Computed values

With SevenNet-0 (machine-learned potential), we obtain for AgAlCu$_2$ (space group P4mm, no. 99) (remark: doubtful: it relaxed to a cell whose proportions differ from the given one's by over 8%; without LO-TO splitting) a highest optical phonon frequency at Γ of 282 cm⁻¹.

With DFT-PBEsol, we obtain for Ag$_2$AuSe$_4$Si (space group I-42m, no. 121) (remark: without LO-TO splitting) a highest optical phonon frequency at Γ of 380 cm⁻¹.

Calculations on HfS$_2$Te$_2$Zr (space group Cm, no. 8) with rVV10 (remark: without LO-TO splitting) yield a highest optical phonon frequency at Γ of 294 cm⁻¹.

Calculations on C$_2$OSc$_8$ (space group C2/m, no. 12) with SevenNet-0 (machine-learned potential) (remark: without LO-TO splitting) yield a highest optical phonon frequency at Γ of 560 cm⁻¹.

With SevenNet-l3i5 (machine-learned potential), we obtain for LaYAgCu (space group P4mm) (remark: without LO-TO splitting) a highest optical phonon frequency at Γ of 140 cm⁻¹.

Calculations on Al$_3$Ca$_2$ (space group Fdd2, no. 43) with PET-MAD-S 1.6 (machine-learned potential) (remark: without LO-TO splitting) yield a highest optical phonon frequency at Γ of 357 cm⁻¹.

Calculations on Ti2PBi (space group P63/mmc) with PET-MAD-S 1.6 (machine-learned potential) (remark: without LO-TO splitting) yield a highest optical phonon frequency at Γ of 403 cm⁻¹.

Calculations on NiRh$_3$ (space group Pmmm, no. 47) with DFT-PBEsol (remark: without LO-TO splitting) yield a highest optical phonon frequency at Γ of 250 cm⁻¹.

Calculations on Zr4PtCu (space group P4/mmm) with DFT-PBEsol (remark: without LO-TO splitting) yield a highest optical phonon frequency at Γ of 227 cm⁻¹.

With PET-MAD-S 1.6 (machine-learned potential), we obtain for Sr4CaZn (space group P4/mmm) (remark: without LO-TO splitting) a highest optical phonon frequency at Γ of 131 cm⁻¹.

With DFT-PBEsol, we obtain for AlAsGa$_2$Se$_3$ (space group Cm, no. 8) (remark: without LO-TO splitting) a highest optical phonon frequency at Γ of 413 cm⁻¹.

With DFT-PBEsol, we obtain for IrNiCu4 (space group P4/mmm) (remark: without LO-TO splitting) a highest optical phonon frequency at Γ of 274 cm⁻¹.

Calculations on MoTa$_7$ (space group R-3m, no. 166) with EAM (force field) (remark: without LO-TO splitting) yield a highest optical phonon frequency at Γ of 181 cm⁻¹.

With PET-OMAD-S (machine-learned potential), we obtain for LaPt$_2$ScZn (space group I-4m2, no. 119) (remark: without LO-TO splitting) a highest optical phonon frequency at Γ of 235 cm⁻¹.

With PET-MAD-S 1.6 (machine-learned potential), we obtain for RaS$_3$Sr$_2$ (space group P-3m1, no. 164) (remark: without LO-TO splitting) a highest optical phonon frequency at Γ of 262 cm⁻¹.

Calculations on SSb$_2$Sc$_3$ (space group P-3m1, no. 164) with DFT-PBEsol (remark: without LO-TO splitting) yield a highest optical phonon frequency at Γ of 287 cm⁻¹.

Calculations on Mo$_4$Nb$_2$W (space group Fmm2, no. 42) with PET-OMAD-S (machine-learned potential) (remark: without LO-TO splitting) yield a highest optical phonon frequency at Γ of 247 cm⁻¹.

With DFT-PBEsol, we obtain for AuCa$_3$Pt$_2$ (space group Cmmm, no. 65) (remark: without LO-TO splitting) a highest optical phonon frequency at Γ of 214 cm⁻¹.

With DFT-PBEsol, we obtain for FeNi$_4$Pt$_4$ (space group I4/mmm, no. 139) (remark: without LO-TO splitting) a highest optical phonon frequency at Γ of 269 cm⁻¹.

Calculations on Co$_3$Rh$_2$ (space group R-3m, no. 166) with DFT-PBEsol (remark: without LO-TO splitting) yield a highest optical phonon frequency at Γ of 290 cm⁻¹.

Calculations on Mg4CuZn (space group I422) with PET-MAD-S 1.6 (machine-learned potential) (remark: without LO-TO splitting) yield a highest optical phonon frequency at Γ of 270 cm⁻¹.

With PET-OMat-S (machine-learned potential), we obtain for Hf$_3$Ir$_2$Mn (space group P4/mmm, no. 123) (remark: without LO-TO splitting) a highest optical phonon frequency at Γ of 222 cm⁻¹.

Calculations on HfN$_4$NbZr$_2$ (space group P4/mmm, no. 123) with PET-OMat-S (machine-learned potential) (remark: without LO-TO splitting) yield a highest optical phonon frequency at Γ of 566 cm⁻¹.

With DFT-PBEsol, we obtain for AuBa$_2$O$_4$ (space group I4/mmm, no. 139) (remark: without LO-TO splitting) a highest optical phonon frequency at Γ of 557 cm⁻¹.